Simulation summary

| Crystal | System | Functional | Remark | Intrinsic atomic orbital charge on the central Mo [e] | Intrinsic atomic orbital charge on the leaving O [e] |
|---|---|---|---|---|---|
| 2nd TS of Mo-O scission in MoO3 wet etching (etchant NH3, water solvent, cluster model MoO2(OH)-OMoO2OH) | 3 further explicit waters, etchant at 1 mol/L, a path on which the metal first binds the new group; at this point: Mo-O breaks | ωB97M-V/SMD//B3LYP-D4 | the vibrations don't confirm a saddle | 1.89 | -0.73 |